Simulation summary

trigonal Cu<sub>2</sub>SrGeSb<sub>2</sub> (P-3m1, No. 164), (0001) biaxial strain, ε = -1%
functional: r2SCAN meta-GGA
density of electronic states g(E) within roughly 0.2 eV on either side of the Fermi level: 0.094 states/eV per atom
elastic strain energy: 1.448 meV per atom
direction-averaged in-plane stress σ<sub>ip</sub> (positive for tension): -1.028 GPa

IrPt (R-3m)
functional: r2SCAN meta-GGA
density of electronic states g(E) within roughly 0.2 eV on either side of the Fermi level: 1.261 states/eV per atom
average Fermi velocity: 5.032 10⁵ m/s
polycrystalline shear modulus in the Voigt-Reuss-Hill approximation: 137.0 GPa
Hill Young's modulus E<sub>H</sub>: 360.4 GPa
ΔE relative to I41/amd: 18.30 meV per atom
VRH Poisson's ratio: 0.315

monoclinic ReV (P2<sub>1</sub>/m, No. 11)
functional: BLYP
density of electronic states g(E) within roughly 0.2 eV on either side of the Fermi level: 0.631 states/eV per atom
average Fermi velocity: 5.297 10⁵ m/s

CuAg2GeSe4 (I-4), with the lattice vectors of Ag2CuSnSe4
functional: DFT (PBEsol)
density of electronic states g(E) within roughly 0.2 eV on either side of the Fermi level: 0.670 states/eV per atom

In2PSb (P-4m2)
functional: DFT-LDA
density of electronic states g(E) within roughly 0.2 eV on either side of the Fermi level: 0.390 states/eV per atom
average Fermi velocity: 9.812 10⁵ m/s

trigonal RhBaSO<sub>6</sub> (P312, No. 149), applied [0001]–[11-20] shear of +2.25%
functional: DFT (PBEsol)
density of electronic states g(E) within roughly 0.2 eV on either side of the Fermi level: 0.540 states/eV per atom
spin polarisation near the Fermi level: -54.03 %
largest local spin magnetic moment μ<sub>spin</sub>: 0.496 Bohr magnetons
elastic strain energy: 0.721 meV per atom
shear stress σ<sub>s</sub>: 0.762 GPa

cubic gallium bismide (Pm-3m, No. 221)
functional: HSE06 hybrid DFT
density of electronic states g(E) within roughly 0.2 eV on either side of the Fermi level: 0.509 states/eV per atom
average Fermi velocity: 13.44 10⁵ m/s

ScHfIrCo (F-43m)
functional: MS-PBEl
density of electronic states g(E) within roughly 0.2 eV on either side of the Fermi level: 0.328 states/eV per atom
average Fermi velocity: 4.942 10⁵ m/s
spin polarisation near the Fermi level: 63.89 %
largest local spin magnetic moment μ<sub>spin</sub>: 1.395 Bohr magnetons

rhombohedral ZnTi<sub>2</sub>N (R-3m, No. 166), +2.4% uniaxial strain parallel to [1-100]
functional: OFR2
density of electronic states g(E) within roughly 0.2 eV on either side of the Fermi level: 0.625 states/eV per atom
average Fermi velocity: 2.903 10⁵ m/s

tetragonal AgCoTi (I4mm, No. 107), 7.5 GPa
functional: AM05
density of electronic states g(E) within roughly 0.2 eV on either side of the Fermi level: 0.630 states/eV per atom
average Fermi velocity: 2.607 10⁵ m/s

hexagonal Ni<sub>2</sub>Co<sub>3</sub>Ba (P6/mmm, No. 191), keeping the BaRh<sub>3</sub>Ni<sub>2</sub> lattice
functional: HSE06 hybrid DFT
density of electronic states g(E) within roughly 0.2 eV on either side of the Fermi level: 0.333 states/eV per atom
spin polarisation near the Fermi level: -41.26 %
largest local spin magnetic moment μ<sub>spin</sub>: 2.081 Bohr magnetons

In2NSb (R3m), +3% shear strain between [0001] and [11-20]
functional: DFT (PBEsol)
density of electronic states g(E) within roughly 0.2 eV on either side of the Fermi level: 0.381 states/eV per atom
average Fermi velocity: 4.946 10⁵ m/s
elastic strain energy: 0.484 meV per atom
shear stress σ<sub>s</sub>: 0.220 GPa

hexagonal hafnium(III) nitride (P6<sub>3</sub>/mmc, No. 194), -0.75% uniaxial strain parallel to [0001]
functional: HSE06 hybrid DFT
density of electronic states g(E) within roughly 0.2 eV on either side of the Fermi level: 0.196 states/eV per atom
elastic strain energy: 1.146 meV per atom
uniaxial tensile stress (negative in compression): -4.264 GPa

orthorhombic Ga<sub>2</sub>CoHf (Cmcm, No. 63), (100) biaxial strain, ε = -1%
functional: vdW-DF
density of electronic states g(E) within roughly 0.2 eV on either side of the Fermi level: 0.463 states/eV per atom

trigonal In<sub>2</sub>Au<sub>2</sub>Sb (P3m1, No. 156)
functional: BEEF-vdW
density of electronic states g(E) within roughly 0.2 eV on either side of the Fermi level: 0.442 states/eV per atom

monoclinic NbMo<sub>2</sub>Te<sub>6</sub> (C2/m, No. 12)
functional: r2SCAN+rVV10
density of electronic states g(E) within roughly 0.2 eV on either side of the Fermi level: 0.245 states/eV per atom

monoclinic Co<sub>2</sub>Ti<sub>4</sub>ScY (Pm, No. 6), 2.5 GPa
functional: r2SCAN meta-GGA
remark: doubtful: the average over energy may be far from the value at the Fermi level itself, and can even change the other way
density of electronic states g(E) within roughly 0.2 eV on either side of the Fermi level: 1.187 states/eV per atom

trigonal Ru<sub>4</sub>W<sub>3</sub>Ta<sub>2</sub> (P-3m1, No. 164)
functional: BEEF-vdW
density of electronic states g(E) within roughly 0.2 eV on either side of the Fermi level: 1.223 states/eV per atom

orthorhombic SnCr<sub>2</sub>Nb<sub>6</sub> (Imm2, No. 44), (001) biaxial strain, ε = -3%
functional: r2SCAN meta-GGA
density of electronic states g(E) within roughly 0.2 eV on either side of the Fermi level: 0.977 states/eV per atom
elastic strain energy: 26.05 meV per atom
direction-averaged in-plane stress σ<sub>ip</sub> (positive for tension): -8.045 GPa

W2TaSe4Te2 (P3m1), on the lattice of W2VSe4Te2
functional: HSE06 hybrid DFT
density of electronic states g(E) within roughly 0.2 eV on either side of the Fermi level: 0.454 states/eV per atom

tetragonal CuHg<sub>7</sub> (I4/mmm, No. 139)
functional: optB88-vdW
density of electronic states g(E) within roughly 0.2 eV on either side of the Fermi level: 0.325 states/eV per atom

Mn3Cu2Zn3 (Immm)
functional: DFT (PBEsol)
density of electronic states g(E) within roughly 0.2 eV on either side of the Fermi level: 0.692 states/eV per atom
spin polarisation near the Fermi level: -14.47 %
largest local spin magnetic moment μ<sub>spin</sub>: 3.062 Bohr magnetons

trigonal Zn<sub>2</sub>LaSrSi<sub>2</sub> (P-3m1, No. 164), (0001) biaxial strain, ε = +1.5%
functional: LAK
density of electronic states g(E) within roughly 0.2 eV on either side of the Fermi level: 0.363 states/eV per atom

orthorhombic RuLaSi<sub>2</sub> (Cmcm, No. 63)
functional: HSE12s
density of electronic states g(E) within roughly 0.2 eV on either side of the Fermi level: 0.333 states/eV per atom
polycrystalline shear modulus in the Voigt-Reuss-Hill approximation: 81.90 GPa
Hill Young's modulus E<sub>H</sub>: 200.8 GPa
VRH Poisson's ratio: 0.226
v<sub>L</sub> (polycrystal): 5.963 km/s
transverse acoustic velocity v<sub>T</sub> in polycrystalline form: 3.548 km/s

tetragonal NiPtCo<sub>3</sub>Ru<sub>5</sub> (P4mm, No. 99), keeping the Fe<sub>5</sub>Co<sub>3</sub>PtNi lattice
functional: LDA (VWN)
density of electronic states g(E) within roughly 0.2 eV on either side of the Fermi level: 1.302 states/eV per atom
spin polarisation near the Fermi level: -16.45 %
largest local spin magnetic moment μ<sub>spin</sub>: 0.861 Bohr magnetons

cubic NiCo<sub>3</sub> (Pm-3m, No. 221), 8 GPa
functional: optB86b-vdW+SOC
density of electronic states g(E) within roughly 0.2 eV on either side of the Fermi level: 1.061 states/eV per atom
largest local spin magnetic moment μ<sub>spin</sub>: 1.591 Bohr magnetons
max. abs. orbital moment on a single atom: 0.066 Bohr magnetons

tetragonal Co<sub>8</sub>Ge (I4/mmm, No. 139)
functional: AM05
density of electronic states g(E) within roughly 0.2 eV on either side of the Fermi level: 1.083 states/eV per atom
spin polarisation near the Fermi level: -56.40 %
largest local spin magnetic moment μ<sub>spin</sub>: 1.454 Bohr magnetons

tetragonal Al<sub>5</sub>NiFe<sub>4</sub> (P4/mmm, No. 123)
functional: rMS-RPBEl
density of electronic states g(E) within roughly 0.2 eV on either side of the Fermi level: 0.844 states/eV per atom
spin polarisation near the Fermi level: -63.54 %
largest local spin magnetic moment μ<sub>spin</sub>: 0.723 Bohr magnetons

Zr2V2C3 (R3m)
functional: SCAN+rVV10
density of electronic states g(E) within roughly 0.2 eV on either side of the Fermi level: 0.470 states/eV per atom

tetragonal ZnPd<sub>3</sub>Y<sub>2</sub>Si<sub>4</sub> (P-4m2, No. 115), (001) biaxial strain, ε = -1%
functional: OFR2
density of electronic states g(E) within roughly 0.2 eV on either side of the Fermi level: 0.311 states/eV per atom
direction-averaged in-plane stress σ<sub>ip</sub> (positive for tension): -0.316 GPa

monoclinic copper gallium ditelluride (Pm, No. 6), (001) biaxial strain, ε = +0.8%
functional: rMS-RPBEl
density of electronic states g(E) within roughly 0.2 eV on either side of the Fermi level: 0.034 states/eV per atom

FeRhNi4 (Amm2), +2% biaxial strain in the (001) plane, other dimensions held
functional: DFT (PBEsol)
density of electronic states g(E) within roughly 0.2 eV on either side of the Fermi level: 1.019 states/eV per atom
spin polarisation near the Fermi level: -57.96 %
largest local spin magnetic moment μ<sub>spin</sub>: 2.861 Bohr magnetons
elastic strain energy: 13.30 meV per atom
direction-averaged in-plane stress σ<sub>ip</sub> (positive for tension): 9.439 GPa